With PBEsol on HSE06 geometries, we obtain for the Li_Al-Ge_Al associate in wurtzite AlN (net charge +1, spin quantum number 1, approx. C1 local symmetry) (remark: the ground state is unsure) a total net spin on aluminum atoms of 0.04 electrons, a total net spin on germanium atoms of 0.00 electrons, a total net spin on lithium atoms of 0.06 electrons and a total net spin on nitrogen atoms of 1.90 electrons.

Calculations on the Si_Al-Hf_Al associate in theta-Al2O3 (C2/m, monoclinic) (defect charge +1, electron spin 1/2, sites Al (CN 4, ⟨Al–O⟩ = 1.77 Å) and Al (CN 6, ⟨Al–O⟩ = 1.93 Å), point symmetry close to Cs) with r2SCAN on HSE06 geometries (remark: this charge is never the stable one) yield a total net spin on aluminum atoms of 0.21 electrons, a total net spin on hafnium atoms of 0.42 electrons, a total net spin on oxygen atoms of 0.37 electrons and a total net spin on silicon atoms of 0.00 electrons.